DFT results

compound, symmetry, case, functional, remark, result
C₁₆H₁₆N₂O₁₀Zn, P1, p-type carriers, r2SCAN + SOC, "The holes are so heavy that they may hop rather than move in bands, which the calculation assumes", S at carrier concentration 1e+18 cm⁻³ and T = 900 K 837 uV/K; S at carrier concentration 1e+19 cm⁻³ and T = 900 K 639 uV/K; S at carrier concentration 1e+20 cm⁻³ and T = 900 K 440 uV/K; S at carrier concentration 1e+21 cm⁻³ and T = 900 K 242 uV/K
CrO₆SeSr, C2, -, r2SCAN and HSE06, signs depend on the cell's orientation, piezoelectric charge coefficient d34 3.7 pC/N; piezoelectric charge coefficient d36 2.9 pC/N
Tl2MnSnTe4, I-42m, -, r2SCAN+rVV10, -, rms vibrational amplitude of thallium along a single axis at T = 298 K 0.203 Å; rms vibrational amplitude of manganese along a single axis at T = 298 K 0.151 Å; rms vibrational amplitude of tin along a single axis at T = 298 K 0.129 Å; rms vibrational amplitude of tellurium along a single axis at T = 298 K 0.134 Å
lanthanum copper antimonide La₃Cu₃Sb₄, I4̄3d, absolute temperature 600 K, r2SCAN, -, phonon thermal conductivity (κph) 1.3 W/m·K; κ_lat without phonon-isotope scattering 1.4 W/m·K; κ_lat (grain size 100 nm) 1.1 W/m·K; phonon thermal diffusivity Dph 0.76 mm²/s; ρc_v 1.70 MJ/(m³ K); heat-capacity-weighted anharmonic phonon linewidth as a percentage of frequency 2.6
CaCuScSeS2, Cmcm, holes, HSE06 + SOC, -, S at carrier concentration 1e+18 cm⁻³ and T = 300 K 494 uV/K; S at carrier concentration 1e+19 cm⁻³ and T = 300 K 301 uV/K; S at carrier concentration 1e+20 cm⁻³ and T = 300 K 144 uV/K; S at carrier concentration 1e+21 cm⁻³ and T = 300 K 55 uV/K
potassium trichlorocadmate, Pnma, absolute temperature 300 K, r2SCAN+rVV10, -, median velocity of phonons carrying heat along the worst-conducting direction 1.3 km s⁻¹; median lifetime of the phonons responsible for heat conduction along the hardest heat-flow direction 7.3 ps
mullite-type Al₂Bi₂Ga₂O₉, -, -, r2SCAN, -, average on-site force constant of Bi 245 N/m; average on-site force constant of Ga 293 N/m; average on-site force constant of Al 411 N/m; average on-site force constant of O 237 N/m
hafnium tantalum molybdenum oxide HfTaMoO₆, P3̄1c, -, HSE06, -, high-frequency relative permittivity 4.94; index of refraction (n) 2.22; double refraction 0.149; reflectance in the transparent region below the gap 0.144; electronic polarizability volume 14.7 Å³ per formula unit